Calculated properties

Q: What does HSE06 hybrid DFT give for interstitial H near the interface of amorphous Y2O3 on amorphous SiO2 (3.7 Å into the amorphous Y2O3 from interface 1, bonded to 1 O at charge +1, bonded to 3 Y at charge -1) (remark: one site in one model; a metastable level; includes a wider rearrangement of the stack; the H stays a proton, with its electrons on the stack's own atoms; its depth differs with its charge; this method missed its lab check; includes rebonding)?
A: The energy of the vertical 0 → +1 charge transition level measured from the valence band edge of amorphous Y2O3 is 2.13 eV, the relaxation energy after the vertical transition from charge 0 to +1 is 2.31 eV and the mass-weighted atomic displacement on charge capture or emission, ΔQ (+1/0) is 17.8 amu^½ Å.